Computed values

## TlInCl2 (space group P213), (201) surface
DFT-r2SCAN results
surface energy: 0.16 J/m²

## ordered Mg0.75Zn0.25Se(103) (space group I-42m)
r2SCAN+rVV10 results
surface energy: 0.74 J/m²

## BiCu3Al4O12 (space group Im-3), (100) surface
DFT-r2SCAN results
remark: may be polar
surface energy: 1.24 J/m²

## titanium tritelluride(10-3) (space group P21/m)
r2SCAN+D4 results
remark: perhaps lowered by a distortion
surface energy: 0.22 J/m²

## dicesium tin hexaiodide double perovskite(110)
r2SCAN+rVV10 results
surface energy: 0.17 J/m²

## Zr5Mg2O12(10-2) (space group P1)
DFT-r2SCAN results
surface energy: 1.11 J/m²

## NdCsS2(10-14) (space group R-3m)
r2SCAN+rVV10 results
surface energy: 0.47 J/m²

## WTa3N4(11-20) (space group P-6m2)
DFT-PBEsol results
surface energy: 2.65 J/m²

## HfTa2C2 (space group P-3m1), (01-13) surface
DFT-r2SCAN results
surface energy: 2.49 J/m²

## Ga2Ni2Ge(10-10) (space group P3m1), NM calculation
DFT-r2SCAN results
surface energy: 1.17 J/m²

## AlHg7Cu16LaSi7Te32(110) (space group P-42m)
DFT-r2SCAN results
remark: may be polar
surface energy: 0.36 J/m²

## Pt2AuAl (space group P4/mmm), (103) surface
DFT-r2SCAN results
surface energy: 1.44 J/m²

## aluminium trifluoride(100) (space group Fd-3m)
DFT-r2SCAN results
surface energy: 0.86 J/m²

## ReMgN2(20-21) (space group P63/mmc)
DFT-r2SCAN results
surface energy: 0.71 J/m²

## Au4CuK(100) (space group Cmmm)
DFT-r2SCAN results
surface energy: 0.85 J/m²

## pyrite-type copper disulphide(100)
DFT-r2SCAN results
surface energy: 0.28 J/m²

## Zn4(NH2)(OH)2F5 (space group Pm), (001) surface
DFT-r2SCAN results
surface energy: 0.26 J/m²

## GaAgOS(210) (space group P21/c)
DFT-r2SCAN results
remark: perhaps lowered by a distortion
surface energy: 0.37 J/m²

## Ni2CoFe(001) (space group P4/mmm)
DFT-r2SCAN results
surface energy: 2.62 J/m²

## Pd3Ti(20-21) (space group P63/mmc)
DFT (LDA) results
surface energy: 2.28 J/m²

## alpha-yttrium trialuminide(10-10)
DFT-r2SCAN results
surface energy: 1.14 J/m²

## AgGaC2O6(01-12) (space group R-3)
r2SCAN+rVV10 results
surface energy: 0.77 J/m²

## OsInGa2 (space group P42/mnm), (212) surface
r2SCAN+rVV10 results
surface energy: 1.50 J/m²

## In3Cu7Pd8(331) (space group Cmmm)
r2SCAN+rVV10 results
surface energy: 1.61 J/m²

## Sc3ZrN4 (space group Cmmm), (010) surface
r2SCAN+rVV10 results
surface energy: 1.72 J/m²

## ordered In0.5Al0.5Sb0.5As0.5(11-20) (space group R3m)
r2SCAN+rVV10 results
surface energy: 0.72 J/m²

## Zr3Mg2N5(110) (space group I4/mmm)
DFT-r2SCAN results
surface energy: 1.37 J/m²

## SnNi4Y(201) (space group Cmmm), NM calculation
DFT-r2SCAN results
surface energy: 1.69 J/m²

## ZnBeSnGeN4 (space group Pc), (010) surface
DFT-r2SCAN results
surface energy: 1.72 J/m²

## VCo2Si(211) (space group Fm-3m)
DFT-r2SCAN results
surface energy: 2.58 J/m²

## Ta2TiO6(100) (space group P42/mnm)
DFT-r2SCAN results
surface energy: 1.05 J/m²

## fluorite-type copper dialuminide(110)
DFT-r2SCAN results
surface energy: 1.45 J/m²